Calculated properties

amorphous SiO2 surface with OH at an areal density of 4.1 nm⁻², C atom (in C12H33HfN4; bonded to 3 H and C; C-C 1.53 Å; one of 3 alike) of reacted Hf(NEtMe)4 (turned into C12H33HfN4 (with H from the slab, on O)), coverage 0.69 × 10¹⁴ cm⁻² / r2SCAN ΔSCF on r2SCAN+rVV10 geometries (remark: its lab check passed, but had no case like this; one small patch, and a learned potential made the glass; the surface is metastable, as it has a lower form; other products may be lower) / C 1s BE (vs. E_vac of the adsorbate-free surface, one-point calibration to experiment): 289.53 eV
hydroxylated (-111) surface of monoclinic HfO2 with 2.3 terminal and 2.3 bridging OH groups per nm², C atom (bonded to N and 3 C; one of 2 alike) of intact adsorbed SiH2(NHtBu)2, coverage 0.76 × 10¹⁴ cm⁻² / HSE06 ΔSCF on r2SCAN+rVV10 geometries (remark: its lab check passed, but had no case like this) / C 1s BE (vs. E_vac of the adsorbate-free surface, one-point calibration to experiment): 290.81 eV